formula & space group & method & result & measured \\
\hline
Eu & Im$\bar{3}$m & HSE06 & spin moment of Eu 7.26 μB & Eu (phase not stated): ordered moment = 5.9 μB (for Eu, 4.2 K, neutron diffraction) \\
CdEuGeSe$_{4}$ & Ama2 & r2SCAN & spin moment of Eu 6.84 μB & - \\
In$_{2}$Eu$_{3}$P$_{4}$ & Pnnm & AM05 & spin moment of Eu 6.69 μB & - \\
IrEuGe$_{3}$ & I4mm & AM05 & spin moment of Eu 6.65 μB & - \\
EuKGeS$_{4}$ & P2$_{1}$ & RPBE & spin moment of Eu 6.42 μB & - \\
Eu2W3O12 & C2/c & r2SCAN0 & spin moment of Eu 5.92 μB & - \\
monazite EuPO$_{4}$ & - & optB86b-vdW & spin moment of Eu 6.08 μB & - \\
EuLi$_{2}$GeS$_{4}$ & I$\bar{4}$2m & LAK & spin moment of Eu 6.89 μB & - \\
ZnEuGeS$_{4}$ & Fddd & BLYP & spin moment of Eu 6.79 μB & - \\
EuPd2Si2 & I4/mmm & revPBE+D3 & spin moment of Eu 6.59 μB & - \\
EuK$_{2}$SiSe$_{5}$ & P2$_{1}$/c & AM05 & spin moment of Eu 6.73 μB & - \\
orthorhombic MnEuO$_{3}$ & - & revPBE+D3 & spin moment of Eu 6.27 μB; spin moment of Mn 2.78 μB & - \\
CdEuGeS$_{4}$ & Ama2 & B3LYP & spin moment of Eu 6.92 μB & - \\
AuEuSb & P6$_{3}$/mmc & B3LYP & spin moment of Eu 6.97 μB & - \\
trigonal Cd2EuP2 & P-3m1 & PBEsol & spin moment of Eu 6.73 μB & - \\
filled skutterudite EuRu4Sb12 & - & RPBE & spin moment of Eu 6.83 μB & - \\